{"formula": "YScAg4", "sg": "P4/mmm", "case": "(101) surface, 10.0 Å film", "xc": "HSE06", "remark": "doubtful: it includes the strain energy of another functional's geometry", "surface energy [J/m²]": 1.39}
{"formula": "Co2TbB2(1 0 0) slab", "sg": "I4/mmm, tetragonal", "case": "thickness t = 3.5 Å", "xc": "PBEsol", "remark": "not the ground state", "density of states within about 0.2 eV of the Fermi level [states/eV per atom]": 2.276, "spin polarisation near the Fermi level [%]": -76.00, "largest spin moment on one atom [μB]": 5.783}
{"formula": "Ni5Pd4CoFe", "sg": "Cm, monoclinic", "xc": "r2SCAN", "density of states within about 0.4 eV of the Fermi level [states/eV per atom]": 0.840, "spin polarisation near the Fermi level [%]": -66.43, "largest spin moment on one atom [μB]": 3.275, "energy of mixing from Co2Pd4Ni5 and Fe2Pd4Ni5 in the C2/m structure [meV/atom]": -4.818}
{"formula": "Ti2AgAl3", "sg": "R-3m", "xc": "r2SCAN", "density of states within about 0.4 eV of the Fermi level [states/eV per atom]": 0.523, "spin polarisation near the Fermi level [%]": -34.51, "largest spin moment on one atom [μB]": 0.854}
{"formula": "Ti5HfN4O6", "sg": "Cm, monoclinic", "case": "P on the N site (P_{N}) (site 1 of 4), 1 in every 12 substituted", "xc": "HSE06", "theoretical widest gap near the Fermi level [eV]": 2.166, "theoretical gap between filled and empty levels [eV]": 2.166}
{"formula": "MnTe", "sg": "I-4m2, tetragonal", "case": "Se on the Te site (Se_{Te}), 1 in every 16 substituted", "xc": "HSE06", "theoretical widest gap near the Fermi level [eV]": 2.895, "theoretical gap between filled and empty levels [eV]": 2.895, "net spin moment of the cell [μB]": 0.000, "largest spin moment on one atom [μB]": 4.612, "measured": "undoped MnTe (NiAs type, P63/mmc): band gap 1.3 eV"}
{"formula": "Ti5Te4", "sg": "I4/m, tetragonal", "case": "Co on the Ti site (Co_{Ti}) (12-fold site), doped with 20% cobalt", "xc": "PBEsol+DMFT", "largest lasting moment of a d shell in the paramagnet [μB]": 1.099, "largest instantaneous moment of a d shell [μB]": 1.688}
{"formula": "MgLaPt4Al2", "sg": "R-3m", "xc": "HSE06", "density of states within about 0.2 eV of the Fermi level [states/eV per atom]": 0.325}
{"formula": "V3C2", "sg": "Cmcm, orthorhombic", "xc": "r2SCAN", "density of states within about 0.4 eV of the Fermi level [states/eV per atom]": 0.477}
{"formula": "ZrCa2O4(0 1 0) slab", "sg": "Pbam, orthorhombic", "case": "thickness t = 14.7 Å", "xc": "r2SCAN+D3(BJ)-ATM", "theoretical band gap [eV]": 3.94}
{"formula": "CdLiAgSiSe2S2", "sg": "P1, triclinic", "xc": "MGGAC", "mean electron effective mass [electron masses]": 0.27}
{"formula": "RhLaAsF(1 0 1) slab", "sg": "P4/nmm, tetragonal", "case": "thickness t = 10.9 Å", "xc": "r2SCAN", "mean distance to the nearest neighbour [Å]": 2.460, "distance between the film's outermost nuclei [Å]": 10.38, "shortest distance between two atoms [Å]": 2.318}
{"formula": "tetragonal double perovskite WZnSr2O6(1 0 0) slab", "case": "thickness t = 5.5 Å", "xc": "r2SCAN", "electron affinity [eV]": 1.72}
{"formula": "CaAs2", "sg": "Pnma", "case": "(010) surface, 3.8 Å film", "xc": "r2SCAN", "surface energy [J/m²]": 0.58}
{"formula": "MnRu2As", "sg": "Fm-3m", "xc": "PBEsol+SOC", "net magnetic moment [μB per atom]": 0.99}
{"formula": "CoPdZn2", "sg": "P4/mmm", "case": "(110) surface, 8.2 Å film", "xc": "r2SCAN", "net magnetic moment [μB per atom]": 0.45}
{"formula": "ZnSc3N(1 1 0) slab", "sg": "Cmcm, orthorhombic", "case": "thickness t = 6.3 Å", "xc": "HSE06", "density of states within about 0.2 eV of the Fermi level [states/eV per atom]": 0.640}
{"formula": "hexagonal FeMnP", "sg": "P-62m, hexagonal", "case": "neutral antisite P on the Fe sublattice (P_{Fe}), 27-atom host supercell, chemical potentials taken from the elemental phases", "xc": "rMS-RPBEl", "remark": "doubtful: it includes the strain energy of another functional's geometry", "formation energy [eV]": 3.71}
{"formula": "NbGaO4", "sg": "C2/m, monoclinic", "case": "Se on the O site (Se_{O}) (site 1 of 4), 1 in every 24 substituted", "xc": "HSE06", "lattice constant a [Å]": 13.01, "lattice constant b [Å]": 3.764, "lattice constant c [Å]": 6.653, "mean distance from the doped site to its 2 nearest neighbours [Å]": 2.363, "change in volume per atom [%]": 4.006}
{"formula": "GaAl4P2As3", "sg": "Imm2", "case": "(100) surface, 7.9 Å film", "xc": "HSE12", "ionization potential [eV]": 6.05}
{"formula": "Sn3GaSc2(0 0 1) slab", "sg": "I41/amd, tetragonal", "case": "thickness t = 15.1 Å", "xc": "optPBE-vdW", "remark": "doubtful: it includes the strain energy of another functional's geometry", "surface energy [J/m²]": 0.89}
{"formula": "SnAgFrCl6", "sg": "P312, trigonal", "xc": "PBEsol", "remark": "doubtful", "hole mass (harmonic mean over directions) [m_e]": 6.296}
{"formula": "Ti5PdSb2", "sg": "C2/c", "case": "Hf substituting for Ti (6-fold site), 1 in 20", "xc": "r2SCAN", "lattice constant a [Å]": 11.71, "lattice constant b [Å]": 10.47, "lattice constant c [Å]": 5.235, "mean distance from the doped site to its 6 nearest neighbours [Å]": 2.767, "change in volume per atom [%]": 1.030}
{"formula": "IrV2Ti2(1 1 0) slab", "sg": "I4/mmm, tetragonal", "case": "thickness t = 8.6 Å", "xc": "PBEsol", "work function [eV]": 4.54}